purple plague (Al2Au), (111) biaxial strain, ε = -1% | LDA | density of states within about 0.2 eV of the Fermi energy: 0.300 states/eV per atom | average band velocity magnitude at E_F: 10.78 10⁵ m/s | E_strain: 1.875 meV per atom | mean biaxial stress (tension positive): -1.808 GPa
Sn2Li2La3 in Immm, No. 71, (001) biaxial strain, ε = -1.2% | vdW-DF2 | density of states within about 0.2 eV of the Fermi energy: 1.022 states/eV per atom
TaNb2W4Ru in R-3m | BLYP | density of states within about 0.2 eV of the Fermi energy: 0.639 states/eV per atom
Ni4AgPtFe2 in P4/mmm, No. 123 | LDA | density of states within about 0.2 eV of the Fermi energy: 1.024 states/eV per atom | near-E_F spin polarization: -69.71 % | Voigt–Reuss–Hill shear modulus: 97.43 GPa | aggregate Young's modulus Y (VRH): 256.2 GPa | elastic tensor component C11: 317.0 GPa | elastic tensor component C12: 180.3 GPa
V2NbTiN4 in P4/mmm, No. 123, (110) biaxial strain, ε = +2% | PBEsol | density of states within about 0.2 eV of the Fermi energy: 0.715 states/eV per atom | E_strain: 15.22 meV per atom | mean biaxial stress (tension positive): 13.05 GPa
NiRu9 in P-6m2, No. 187 | PBEsol | density of states within about 0.2 eV of the Fermi energy: 0.896 states/eV per atom
AuInSb in F-43m, No. 216, in the InNiSb lattice | PBEsol | density of states within about 0.2 eV of the Fermi energy: 0.528 states/eV per atom | average band velocity magnitude at E_F: 7.812 10⁵ m/s
BiSnCu in R-3m, No. 166, P = 1.5 GPa | HSE06 (remark: doubtful) | density of states within about 0.2 eV of the Fermi energy: 0.307 states/eV per atom
gamma-AlTi in P4/mmm, No. 123, +1% uniaxial deformation along [001] | r2SCAN | density of states within about 0.2 eV of the Fermi energy: 0.792 states/eV per atom | average band velocity magnitude at E_F: 4.103 10⁵ m/s | E_strain: 0.777 meV per atom | σ (uniaxial, tension positive): 1.407 GPa
PbGe3 in P-4m2, No. 115 | WC | density of states within about 0.2 eV of the Fermi energy: 0.118 states/eV per atom
Au2PtLu3 in P4/mmm, No. 123 | PBEsol | density of states within about 0.2 eV of the Fermi energy: 0.532 states/eV per atom
AlIrCa2O6 in C2/m, No. 12 | PBEsol | density of states within about 0.2 eV of the Fermi energy: 0.577 states/eV per atom | near-E_F spin polarization: -8.32 % | maximum local spin moment: 0.407 μB